First-principles data

Experimentally, VBiO4 (C2/c) has a density of 6.95 g/cm³ (clinobisvanite, from X-ray cell). Calculations on monoclinic VBiO4 with DFT (PBE) yield a ρ_calc of 7.07 g/cc, a ΔE vs. competing phases of 200 meV per atom and a cohesive energy per atom of 5.18 eV/atom. With r2SCAN meta-GGA, we obtain for CuSrN (P-6m2) a ρ_calc of 6.04 g/cc, a ΔE vs. competing phases of 403 meV per atom, a cohesive energy per atom of 3.64 eV/atom and an electronic DOS g(E_F) of 0.04 per eV per atom.